HgTl2GeTe4 (space group I-42m), (100) slab, 12.5 Å thick film; PBEsol; electron affinity: 4.73 eV
monazite-type calcium selenate, F_O center (site 4 of 4), 1 out of 16; TPSSh; calculated widest gap near the Fermi level: 2.866 eV; calculated gap between filled and empty levels: 1.700 eV; net spin moment of the cell: 1 μB; largest spin moment on one atom: 0.244 μB